crystal	symmetry	system	method	quadrupole coupling eQVzz/h of ⁶⁷Zn [MHz]	net spin on the atom (in its Voronoi cell) [electrons]
wurtzite ZnO	P63mc	N_O-Na_Zn pair, charge -1, spin 1/2, about C3v symmetry, nucleus: Zn with 1 N at 1.93 Å and 3 O at 1.98 to 2.01 Å, 1.93 Å from the atom with the most spin, mean of 3 alike	DD-PBE0 on HSE06 geometries	-17.3	0.011
α-Al2O3	R-3c	Y on Al's site next to Zn on Al's site, charge +1, spin 1, about C1 symmetry, nucleus: Zn with 4 O at 1.87 to 2.05 Å, part of the defect, 2.51 Å from the atom with the most spin	DD-PBE0 on HSE06 geometries	35.6	0.011